Computed values

AsSe2 [C2/m]
functional: rVV10
directional harmonic mean hole mass ⟨1/mh*⟩⁻¹: 0.381 m₀

Li2BaSiSTeSe2 [Cm]
functional: r²SCAN
directional harmonic mean hole mass ⟨1/mh*⟩⁻¹: 0.742 m₀
Voigt–Reuss–Hill shear modulus: 17.58 GPa
VRH Young's modulus: 45.04 GPa
highest Gamma-point phonon wavenumber of the calculated cell: 495.0 1/cm
energy relative to the composition-weighted average of Li2BaSiSSe3 and Li2BaSiSTe3 in their Cm forms: 6.693 meV atom⁻¹
Voigt-Reuss-Hill Poisson ratio ν_VRH: 0.281